Computed values

We ran HSE06-D3(BJ)//r2SCAN+rVV10 on the etch step (*O)3Si(OH) + HF(g) → (*O)2SiF(OH) + *OH (HF breaking the Si-O back bond) on a-SiO2 with 4.1 OH/nm² (initial first coordination shell of one Si: four O neighbors at 1.60, 1.63, 1.64, 1.64 Å, in-plane cell area 1.45 nm²) (remark: not checked against measurements; one patch of a glass that a learned potential made; one site of one small amorphous model; the surface is metastable, as it has a lower form) and found that its adsorption energy of the reactant in the initial state, negative when bound is -0.56 eV, its reaction energy relative to the separated reactants is -1.10 eV and its reaction energy ΔE = E(product) − E(separated reactants), most favorable site found is -1.56 eV.
When the reaction Si2H6(g) → SiH3* + SiH3* (dissociative adsorption; the two halves go to facing atoms of two dimer rows) at whichever two nearby dimer atoms give the lowest path (bare Si and bare Si) on clean Si(001)-2×1 at an in-plane strain of −3.0% (A = 2.22 nm² per surface cell) is calculated with HSE06-D3(BJ)//r2SCAN+rVV10 (remark: not checked against measurements), the ΔE_ads before reaction (negative if bound) is -0.83 eV and the E_rxn at the most stable site found (product vs. separated reactants) is -2.71 eV.